crystal, system, method, remark, result
amorphous oxide with a metal composition of In:Ga:Zn = 2:1:3, "Zn atom (bonded to 4 O at 1.93 to 1.99 Å), pristine structure from quench run 5", LAK on r²SCAN geometries, such values missed their lab check; a learned potential made the glass, C_Q (e²qQ/h) of ⁶⁷Zn -8.2 MHz
gas-phase dissociation TeMe(OtBu) → Te(OtBu) + CH3, -, CCSD(T)//ωB97X-D3(BJ), not checked against measurements, D_0 2.23 eV